First-principles data

DFT (r2SCAN) gives a (10-10)-oriented surface of GaInPt4Y2 (No. 164) (d_slab = 7.7 Å) (remark: doubtful) a DOS within ~0.2 eV of E_F of 0.427 states/eV per atom.